Simulation summary

Calculations on the reaction Ir(acac)3* → Ir(CH3C(O)CC(CH3)O)(acac)2* + H* on Ir(111) precovered with 15.5 Si per nm² (1.61 nm² cell, acac: acetylacetonate) with rev-vdW-DF2 (remark: this method missed its lab check on clean surfaces' barriers; it binds differently on the clean surface; the clean surface's cell may differ in width) yield a transition-state energy relative to that on the clean surface, both referenced to the gas phase of 1.65 eV.
Calculations on gaseous ZnH(CF3)⁻ (doublet, anion of: hydrido(trifluoromethyl)zinc) with ωB97X-D3(BJ) yield a charge on the Zn atom from Hirshfeld population analysis (HPA) of -0.17 e, a charge on the H atom from Hirshfeld population analysis (HPA) of -0.26 e, a sum of Hirshfeld atomic charges over the CF3 group of -0.57 e, a Hirshfeld spin on Zn of 0.80, a Hirshfeld spin on H of 0.09 and a Hirshfeld spin population on the CF3 ligand of 0.11.
Calculations on the reaction O-[C3H9Si]* + MoCl5 → O-MoCl4* + [C3H9Si]Cl at a full inhibitor layer of (dimethylamino)trimethylsilane (bound by SiMe3(NMe2) + H* → SiC3H9* + C2H7N; 3.4 per nm²), less one molecule per cell, on amorphous TiO2 with 4.1 OH/nm² (10 Pa gas pressure, 1.46 nm² cell) with transition-state theory on HSE06-D3(BJ)//r²SCAN+rVV10 (remark: not checked against measurements; from a constrained structure, not a true saddle; one patch of a glass that a learned potential made; the separated products may be too high; the true top may be higher; with estimated vibrations) yield a log10 of the site-normalised net rate (s⁻¹) at 250 °C, parallel reactions not considered of 4.1, a log10 of the site-normalised net rate (s⁻¹) at 400 °C, parallel reactions not considered of 4.0 and a log10 of the site-normalised net rate (s⁻¹) at 550 °C, parallel reactions not considered of 3.6.
Calculations on the electron-induced loss of a singly charged chlorine cation from gas-phase GaHCl leaving neutral GaH and 2 free electrons with ωB97M-V//ωB97X-D3(BJ) (remark: not checked against measurements) yield a thermodynamic threshold (T = 0 K) of 15.86 eV.
Calculations on interstitial O in a stack of orthorhombic Hf0.5Zr0.5O2 between W(001) electrodes (2.9 Å inside the electrode from interface 1, 7.5×10¹³ per cm²) with HSE06 (remark: one site in one model; only its sign was checked against measurements) yield a shift in electron barrier height (positive if the EWF increases) of -0.03 eV.
Calculations on an In atom (bonded to 5 O; to 6 O without the defect; 2.29 Å from the defect) at an O vacancy (charge +2; the missing O was bonded to 1 In and 2 Ga; nearest metals Ga at 1.8 Å, In at 2.3 Å, Ga at 2.7 Å, Ga at 2.8 Å and In at 3.2 Å) in amorphous In-Ga oxide (In:Ga = 1:1) with r2SCAN (remark: such values missed their lab check, which had only other elements; a learned potential made the glass; includes a lasting rearrangement of the glass) yield a ¹¹⁵In nuclear quadrupole coupling constant (C_Q) of 370 MHz and an EFG asymmetry parameter η of 0.44.
Calculations on H3PO4 attack on GeH2(GeH3)–OH (molecular model of germanium) in water with cleavage of the Ge–O bond (with 3 extra explicit water molecules and 1 M etchant, via an associative route) with PBE0-D3(BJ)/SMD//B3LYP-D4 (remark: this method missed its lab check; the change with temperature is unreliable) yield a log10(k_Eyring/s⁻¹) per bond at 80 °C with 1 mol/L etchant of 4.5 and a log10(k_Eyring/s⁻¹) per bond at 160 °C with 1 mol/L etchant of 4.3.
Calculations on a C atom (in C2H4O; bonded to O and C, and to 3 W of the surface) of reacted acetic acid (split into C2H4O (on W) and O (on W)) on clean W(110) surface (adsorbed at a surface density of 0.88 × 10¹⁴ per cm²) with RPBE ΔSCF on r²SCAN+rVV10 geometries (remark: its lab check passed, but had no case like this; other products may be lower) yield a C 1s binding energy (referenced to the Fermi level, calibrated to one measured line) of 284.81 eV.
Calculations on CO adsorbed on Rh(211) (slab area 1.07 × 10⁻¹⁴ cm² per cell) with r²SCAN+rVV10//rev-vdW-DF2 (remark: a forced packing, past saturation; the slab's lower magnetic state isn't used) yield an integral adsorption energy per adsorbate at 16.9 nm⁻² (negative if bound) of -1.47 eV.
Calculations on ruthenium-vacancy-assisted migration of ruthenium-site chromium in hcp ruthenium (space group P63/mmc, #194) (path: the lowest for long-range travel) with PBEsol (remark: a rival form or path lies close; this method missed its lab check) yield a lowest eigenvalue of the saddle-point elastic dipole tensor relative to the orientation-averaged ground state (positive for lattice expansion) of 0.5 eV, an intermediate principal value of the saddle-point elastic dipole tensor relative to the orientation-averaged ground state (positive = expansive) of 1.3 eV and a largest principal value of the saddle-point elastic dipole tensor relative to the orientationally averaged ground-state dipole tensor (positive for lattice expansion) of 11.5 eV.
Calculations on the gas-phase dissociative ionization e⁻ + SnH3(OSiMe3) → SnH3⁺ + OSiMe3 + 2 e⁻ with ωB97M-V//ωB97X-D3(BJ) (remark: not checked against measurements) yield a thermodynamic threshold (T = 0 K) of 11.59 eV.
With r²SCAN + spin-orbit coupling + Boltzmann transport with a constant mean free path, we obtain for B2 LuIr (space group Pm-3m) (r2SCAN structure) (remark: not checked against measurements) a transverse orbital magnetoresistance Δρ/ρ at Bλ = 100 T nm (averaged over three axes) of 4.8 %, a transverse orbital magnetoresistance Δρ/ρ at Bλ = 1000 T nm (averaged over three axes) of 97 %, an orbital magnetoresistance with field parallel to current (average of three axes, B times mean free path = 100 T nm) of 0.34 % and an orbital magnetoresistance with field parallel to current (average of three axes, B times mean free path = 1000 T nm) of 2.4 %.
Calculations on the reaction Si-H* + HfCl4 → Si-Cl* + HfHCl3 on fully H-covered 4H-SiC(0001) with one adatom on each top Si site (10 Pa gas pressure, 0.98 nm² cell) with transition-state theory on r²SCAN+rVV10 (remark: this method missed its lab check on sticking probabilities; on the hexagonally stacked one of this polytype's two terraces; other bonds change too) yield a log10 of the site-normalised net rate (s⁻¹) at 150 °C, parallel reactions not considered of -16.5, a log10 of the site-normalised net rate (s⁻¹) at 250 °C, parallel reactions not considered of -13.4, a log10 of the site-normalised net rate (s⁻¹) at 350 °C, parallel reactions not considered of -11.3 and a log10 of the site-normalised net rate (s⁻¹) at 450 °C, parallel reactions not considered of -9.8.
With PBEsol ΔSCF on HSE06 geometries, we obtain for an O atom (bonded to 2 Si at 1.61 to 1.69 Å with an angle of 117°; 3.0 Å from the defect's centre; 0.4 Å into the amorphous SiO2 from the interface) at a Ge dangling bond (backed by two Si and one Ge) (charge -1; 1.0 Å into the Si0.5Ge0.5 from the interface) in a stack of SiO2 on unstrained Si0.5Ge0.5(001) (remark: atoms' shifts narrowly missed their lab check; one small model of the interface; the alloy is an ordered stand-in) an oxygen 1s binding energy minus its average over the interior of the amorphous SiO2 lacking the defect of -1.80 eV, an initial-state contribution to the O 1s core-level shift relative to the mean line position inside defect-free amorphous SiO2 of -0.58 eV and a final-state relaxation component of the oxygen 1s photoemission shift from the average line inside the amorphous SiO2 before the defect is introduced of -1.22 eV.
Calculations on a C atom (in CH3O3S; bonded to 3 H and S) of the adsorbed product of the step OH* + MeSO3H → O3SMe* + H2O on silanol-terminated SiO2 (α-cristobalite, (101) face) with 4.9 single ≡Si–OH sites per nm² (adsorbed at a surface density of 0.61 × 10¹⁴ per cm²) with r²SCAN ΔSCF on r²SCAN+rVV10 geometries (remark: not checked against measurements; the product may have lower forms) yield a C 1s CLS (ref.: C bonded to 3 H and S in MeSO3H gas) of -0.35 eV, an initial-state part of the C 1s shift (relative to C bonded to 3 H and S in gaseous MeSO3H) of 0.34 eV and a final-state (screening) part of the C 1s shift (relative to C bonded to 3 H and S in gaseous MeSO3H) of -0.69 eV.
With LDA, we obtain for the anatase polymorph of TiO2 with 2 In and 1 W incorporated substitutionally at Ti sites for every 8 formula units (lowest-energy configuration found, relaxed to zero stress, space group P1, parent anatase axes with a ≤ b, single domain at 0 K and constant strain) (remark: the same calculation in r2SCAN+rVV10 missed its lab check; the cell is polar, so this may be a frozen ferroelectric's response) a lowest principal static k-value of 17.8, a median eigenvalue of the static permittivity tensor εs of 51.6 and a max. principal static k-value of 60.2.
With binary-encounter-Bethe (BEB) theory on Hartree-Fock orbitals with an ωB97M-V threshold, we obtain for gaseous Ni(MeCp)F (name: fluoro(methylcyclopentadienyl)nickel) (remark: not checked against measurements; its ionization threshold is unsure; Hartree-Fock's electronic state may differ from DFT's) a total electron-impact ionization cross section at 70 eV of 15.2 Å², a total electron-impact ionization cross section at 100 eV of 15.4 Å², a total electron-impact ionization cross section at 200 eV of 13.1 Å², a total electron-impact ionization cross section at 500 eV of 8.22 Å² and a total electron-impact ionization cross section at 1000 eV of 5.15 Å².
With r²SCAN+rVV10, we obtain for thiophene adsorbed on bare monoclinic WO3(001) (0.92 intact molecules per nm²) (remark: not checked against measurements) an E_ads (negative for stable adsorption) of -0.81 eV.
With optB88-vdW//rev-vdW-DF2, we obtain for the reaction Ti(CH3CH(CH3)O)2(NH2)* + H* → Ti(CH3CH(CH3)O)(NH2)* + CH3CH(CH3)OH* on N/Ti-terminated TiN(100) (remark: this method puts whole depositions too far uphill) a ΔrE for separately adsorbed species of 1.27 eV.
Calculations on the reaction Mo(PhEt)2(g) + 8 HCHO(g) → Mo(s) + 8 C2H2(g) + 8 CO(g) + 10 H2(g) (PhEt: ethylbenzene) with CCSD(T) with measured sublimation enthalpies yield a 298 K reaction enthalpy of 16.81 eV.
With PBE0-D3(BJ)//ωB97X-D3(BJ), we obtain for the electron-induced loss of a singly charged fluorine cation from gas-phase MoH2F4 leaving neutral MoH2F3 and 2 free electrons (remark: not checked against measurements) a thermodynamic threshold (T = 0 K) of 20.99 eV.
With harmonic transition-state theory on optB88-vdW//rev-vdW-DF2, we obtain for the decomposition SiHCl2* → SiHCl* + Cl* over MnP-structured RhSi (011), Si termination, axes b < a < c (remark: the same calculation in rev-vdW-DF2 missed its lab check on barriers) a log₁₀ of the forward rate constant kf (s⁻¹) at 200 °C of 12.5, a log₁₀ of the forward rate constant kf (s⁻¹) at 300 °C of 12.5, a log₁₀ of the forward rate constant kf (s⁻¹) at 400 °C of 12.6 and a common logarithm of the rate constant of the back reaction in s⁻¹ per site, at 300 °C and unit coverages of 9.4.
Calculations on a C atom (in C5H7O2; bonded to 3 H and C; one of 2 alike) of reacted acetylacetone (enol) (split into C5H7O2 (on Hf) and H (on O)) on bare, unpassivated (001) surface of the monoclinic polymorph of HfO2 (adsorbed at a surface density of 0.95 × 10¹⁴ per cm²) with r²SCAN on r²SCAN+rVV10 geometries (remark: the surface is metastable, as it has a lower form; other products may be lower) yield a net Bader charge of the carbon atom in the ground state of -0.08 e, a final-state partial charge on C from Bader analysis, including the charge of the core hole of -1.18 e, a gain in QTAIM electron population of the adsorbate due to the core hole (exaggerates the charge transfer) of 0.13 and a max–min spread in initial-state C 1s chemical shifts among like atoms of 0.19 eV.
Calculations on the 13 O atoms (those within 4 Å of the defect) at an O vacancy (charge +2; the missing O was bonded to 1 In, 1 Ga and 2 Zn; nearest metals Zn at 2.3 Å, Zn at 2.3 Å, Ga at 2.9 Å, Ga at 3.2 Å and In at 3.7 Å) in amorphous 4:2:3 indium-gallium-zinc oxide with r2SCAN (remark: not checked against measurements; a learned potential made the glass; includes a lasting rearrangement of the glass; without the cell's charged background, about 0.2 eV higher per unit of positive charge) yield a mean O 1s ΔBE (initial state, same atoms, defective minus defect-free) of 0.09 eV.
With rev-vdW-DF2, we obtain for CO adsorbed on Mo/Si-terminated tetragonal MoSi2(110) a change in zero-point vibrational energy (ZPVE) upon adsorption of 0.07 eV, a net charge of the adsorbed species by Bader analysis of -0.36 e, a change in work function due to adsorption of one adsorbate per 1.25 nm² of 0.29 eV and a highest adsorbate normal-mode frequency (harmonic approximation) of 1932 1/cm.
Calculations on gaseous Ti(OEt)4 (name: tetraethoxotitanium) with B2GP-PLYP-D3(BJ)//ωB97X-D3(BJ) (remark: not checked against measurements) yield a vertical IE of 9.57 eV, an IP_ad of 8.59 eV, an adiabatic electron affinity Eea of 0.21 eV and a VDE (anion) of 0.98 eV.
Calculations on gaseous Mo(PF3)5 (name: pentakis(trifluorophosphine)molybdenum) with ωB97M-V//ωB97X-D3(BJ) yield a change in cation energy upon geometry optimization from the neutral structure of -0.76 eV and an anion relaxation energy (E_relaxed − E_neutral geometry) of -0.43 eV.
Calculations on the perfect a/2⟨110⟩ edge dislocation with a ⟨110⟩ line on {001} in cubic aluminum antimonide (space group F-43m, #216) (Burgers vector 1/2⟨110⟩, line along ⟨110⟩, glide plane (001), core structure: 5/7 ring, dipole array with cores 22 Å apart) with HSE06 on r²SCAN geometries (remark: not checked against measurements; the crystal between the cell's cores is strongly sheared) yield an average dislocation energy per unit length for the aluminum and antimony cores, core and elastic terms included of 0.891 eV/Å.
With PBE0-D3(BJ), we obtain for gaseous GaF3(AsH3) a permanent electric dipole moment of 6.01 D, an E_HOMO of -9.69 eV, a theoretical H-L gap of 8.21 eV, a zero-point vibrational energy (ZPVE) of 80.6 kJ mol⁻¹, a standard molar entropy at 298 K of 385 J/(mol K) and a calculated harmonic wavenumber of the strongest IR absorption band of 703 1/cm.
With r2SCAN, we obtain for an H atom (neighbours Zn at 1.68 Å (which has 3 O), Zn at 2.01 Å (4 O), Zn at 2.16 Å (4 O); nearest O at 2.55 and 2.70 Å) at interstitial H (charge -1; as H on metal; nearest metals Zn at 1.7 Å, Zn at 2.0 Å, Zn at 2.2 Å, Zn at 3.0 Å and Ga at 3.2 Å) in amorphous gallium-zinc oxide (1:5 Ga:Zn) (remark: such values missed their lab check, which had only other elements; a learned potential made the glass; usually not the lowest form at this charge) a C_Q (e²qQ/h) of ²H of 0.038 MHz and an EFG asymmetry parameter η of 0.16.
Calculations on a substitutional nitrogen impurity at the sulfur site in 2H-molybdenum disulfide (space group P63/mmc, #194) (2H polytype, at the measured lattice, charge 0, C3v symmetry, local vibrational mode: the highest of 3) with PBEsol yield a wave number within the harmonic approximation of 584 1/cm.
With PBE0-D3(BJ), we obtain for gaseous Al(SiMe3)Cl2 a coordination bond length Al-Si, central atom to ligand of 2.447 Å, a coordination bond length Al-Cl, central atom to ligand of 2.103 Å, an IAO atomic charge at the Al centre of 0.75 e and a Q_Bader of the central Al of 2.12 e.